Calculated properties

When the SrTiO3–SrSn0.5Zr0.5O3 heterointerface, strained to GdScO3 (001) is calculated with a dielectric-dependent hybrid + SOC (remark: this method failed a lab check: barrier for electrons), the band offset CBM(SrZr0.5Sn0.5O3) − CBM(SrTiO3) is 2.45 eV. We ran a dielectric-dependent hybrid + SOC on PbZr0.5Ti0.5O3/SrSnO3 on Sr0.5Pb0.5HfO3(001) (remark: this method failed a lab check: barrier for electrons) and found that its band offset CBM(SrSnO3) − CBM(PbZr0.5Ti0.5O3) is -0.517 eV. When the NaSb0.75Ta0.25O3–PbGe0.5Ti0.5O3 heterointerface, strained to NdGaO3 (001) is calculated with a dielectric-dependent hybrid + SOC (remark: this method failed a lab check: barrier for electrons), the band offset CBM(PbTi0.5Ge0.5O3) − CBM(NaTa0.25Sb0.75O3) is 0.569 eV. We ran HSE06 + SOC on In0.25Ga0.75As0.3125P0.6875/In0.25Al0.6875Ga0.0625P on GaAs(001) and found that its band offset CBM(In0.25Al0.6875Ga0.0625P) − CBM(In0.25Ga0.75As0.3125P0.6875) is -0.178 eV, its band offset VBM(In0.25Ga0.75As0.3125P0.6875) − VBM(In0.25Al0.6875Ga0.0625P) is 0.510 eV, its calculated bandgap of In0.25Ga0.75As0.3125P0.6875 is 1.71 eV and its calculated bandgap of In0.25Al0.6875Ga0.0625P is 2.04 eV. When In0.125Ga0.875Sb/AlAs0.375Sb0.625 on GaSb(001) is calculated with HSE06 + SOC, the band offset CBM(AlAs0.375Sb0.625) − CBM(In0.125Ga0.875Sb) is 0.273 eV, the band offset VBM(In0.125Ga0.875Sb) − VBM(AlAs0.375Sb0.625) is 0.601 eV and the calculated bandgap of AlAs0.375Sb0.625 is 1.33 eV. When the Ga0.3125In0.6875As–Al0.6875In0.3125As heterointerface, strained to InP (001) is calculated with HSE06 + SOC, the band offset CBM(In0.3125Al0.6875As) − CBM(In0.6875Ga0.3125As) is 0.895 eV, the band offset VBM(In0.6875Ga0.3125As) − VBM(In0.3125Al0.6875As) is 0.337 eV, the calculated bandgap of Ga0.3125In0.6875As is 0.477 eV and the calculated bandgap of Al0.6875In0.3125As is 1.71 eV. When the Ga0.8125Al0.1875N–Ga0.9375In0.0625N heterointerface, strained to Ga0.8125Al0.1875N (0001) is calculated with HSE06 + SOC, the band offset CBM(In0.0625Ga0.9375N) − CBM(Al0.1875Ga0.8125N) is -0.392 eV, the calculated bandgap of Ga0.8125Al0.1875N is 3.60 eV and the calculated bandgap of Ga0.9375In0.0625N is 2.98 eV. We ran HSE06 + SOC on In0.375Ga0.625As/In0.375Al0.625P on In0.125Ga0.875As(001) and found that its band offset CBM(In0.375Al0.625P) − CBM(In0.375Ga0.625As) is 0.408 eV, its band offset VBM(In0.375Ga0.625As) − VBM(In0.375Al0.625P) is 0.840 eV, its calculated bandgap of In0.375Ga0.625As is 0.792 eV and its calculated bandgap of In0.375Al0.625P is 2.04 eV. When the β-Ga2O3–β-In0.5Al1.5O3 heterointerface, strained to β-Al0.5In0.5GaO3 (010) is calculated with a dielectric-dependent hybrid + SOC, the band offset CBM(β-In0.5Al1.5O3) − CBM(β-Ga2O3) is 0.867 eV, the calculated bandgap of β-Ga2O3 is 4.80 eV and the calculated bandgap of β-In0.5Al1.5O3 is 5.94 eV. We ran HSE06 + SOC on the In0.0625Ga0.9375As0.25Sb0.75–AlAs heterointerface, strained to In0.375Al0.625As (001) and found that its band offset CBM(AlAs) − CBM(In0.0625Ga0.9375As0.25Sb0.75) is -0.0504 eV, its band offset VBM(In0.0625Ga0.9375As0.25Sb0.75) − VBM(AlAs) is 1.24 eV, its calculated bandgap of In0.0625Ga0.9375As0.25Sb0.75 is 0.545 eV and its calculated bandgap of AlAs is 1.74 eV. When the AlN–Ga0.375Al0.625N heterointerface, strained to Ga0.375Al0.625N (0001) is calculated with HSE06 + SOC, the band offset CBM(Al0.625Ga0.375N) − CBM(AlN) is -0.623 eV, the calculated bandgap of AlN is 5.43 eV and the calculated bandgap of Ga0.375Al0.625N is 4.61 eV. We ran a dielectric-dependent hybrid + SOC on the Y0.5La0.5LuO3–SrSnO3 heterointerface, strained to La0.5Bi0.5In0.5Lu0.5O3 (001) (remark: this method failed a lab check: barrier for electrons) and found that its band offset CBM(SrSnO3) − CBM(La0.5Y0.5LuO3) is -3.50 eV.